Calculations on TaMn2Fe2Cd (space group C2, monoclinic) with MACE-MPA-0 (machine-learned potential) yield an energy of mixing from TaFe4Cd and TaMn4Cd in the F-43m structure of 41.99 meV/atom.